Simulation summary

Al4N3P in P-43m by DFT (PBEsol) => B<sub>0</sub> 155 GPa
β-cristobalite-type GeO<sub>2</sub> in I-42d by HSE06 hybrid DFT => calculated density 3.493 g/cm3, average nearest-neighbor distance 1.737 Å, unit-cell edge length a 5.121 Å, unit cell dimension c 7.586 Å, average distance from the Ge site to its 4 nearest neighbors 1.737 Å; vs lab value: GeO2 (α): density 6.239 g/cm³
PbK<sub>6</sub>GeSe<sub>6</sub> in Cm by TASK => computed E<sub>g</sub> 1.9 eV
InAlCaO<sub>4</sub> in P2<sub>1</sub>/m by r2SCAN meta-GGA => cell volume per atom 12 Å3/atom
Cd<sub>5</sub>Mg<sub>2</sub>STe<sub>6</sub> in R3m, +2.4% biaxial strain in the (0001) plane, other dimensions held by B3LYP+SOC => computed E<sub>g</sub> 1.0 eV
PbLi<sub>2</sub>GeCl<sub>6</sub> in R3 by HSE06 hybrid DFT => unit-cell edge length a 6.918 Å, unit cell dimension c 18.63 Å, calculated density 3.268 g/cm3, average nearest-neighbor distance 2.453 Å
AlPd<sub>8</sub> in I4/mmm by PBEsol+DMFT => long-time d-shell moment in the paramagnet (maximum over sites) 0.076 μ_B, largest equal-time local magnetic moment of any d shell 0.701 μ_B, effective mass enhancement 1.150
Ra2LaMoO6 in Fm-3m, -1.5% biaxial strain in the (001) plane, other dimensions held by r2SCAN meta-GGA => average nearest-neighbor distance 2.207 Å, shortest O–neighbor distance in the first coordination shell 1.947 Å, longest O–neighbour distance in the first coordination sphere 1.968 Å